{"compound": "Sc4Au2ZnAl", "space_group": "R-3m, #166", "method": "DFT (PBEsol)", "density of states within about 0.4 eV of the Fermi level [states/eV per atom]": 0.904}
{"compound": "SrCuP", "space_group": "P-6m2, #187", "method": "r2SCAN meta-GGA", "density of states within about 0.4 eV of the Fermi level [states/eV per atom]": 0.212, "shear modulus (Hill average) [GPa]": 49.46, "Young's modulus (Hill average) [GPa]": 120.8, "elastic constant C11 [GPa]": 163.1, "elastic constant C12 [GPa]": 41.97, "elastic constant C13 [GPa]": 31.29}
{"compound": "Ti6AlSn", "space_group": "P-6m2, #187", "system": "m/n superlattice, m = 1, n = 1", "method": "r2SCAN meta-GGA", "density of states within about 0.4 eV of the Fermi level [states/eV per atom]": 0.971}
{"compound": "1T-palladium diselenide", "space_group": "P-3m1, #164", "method": "DFT-LDA", "density of states within about 0.4 eV of the Fermi level [states/eV per atom]": 0.400}
{"compound": "discandium carbide", "space_group": "P-3m1, #164", "method": "HSE06 hybrid DFT", "density of states within about 0.4 eV of the Fermi level [states/eV per atom]": 0.539}
{"compound": "Ir3SiGe", "space_group": "P2/m, #10", "system": "m/n superlattice, m = 1, n = 1", "method": "r²SCAN-L", "density of states within about 0.4 eV of the Fermi level [states/eV per atom]": 0.239}
{"compound": "Hf2RuRh", "space_group": "P4/mmm, #123", "system": "m/n superlattice, m = 4, n = 4", "method": "MS-PBEl", "remark": "doubtful: the cells may differ in a second way, such as a distortion that only some of them made, so their differences needn't come from the stated change", "density of states within about 0.4 eV of the Fermi level [states/eV per atom]": 0.549}
{"compound": "ordered NiZr0.5Ti0.5", "space_group": "C2/m, #12", "system": "m/n superlattice, m = 2, n = 2", "method": "optB88-vdW", "density of states within about 0.4 eV of the Fermi level [states/eV per atom]": 0.825}
{"compound": "ordered Mo0.5W0.5Cr2", "space_group": "Pmma, #51", "system": "m/n superlattice, m = 2, n = 2", "method": "SCAN", "density of states within about 0.4 eV of the Fermi level [states/eV per atom]": 1.198}
{"compound": "Hf2Al", "space_group": "Cmcm, #63", "method": "HSE06 hybrid DFT", "density of states within about 0.4 eV of the Fermi level [states/eV per atom]": 0.564}
{"compound": "CuAuAgIn", "space_group": "Pmm2", "system": "1 + 1 superlattice", "method": "DFT (PBEsol)", "density of states within about 0.4 eV of the Fermi level [states/eV per atom]": 0.310}
{"compound": "WRh2Ni", "space_group": "I4/mmm", "method": "r2SCAN meta-GGA", "density of states within about 0.4 eV of the Fermi level [states/eV per atom]": 0.886}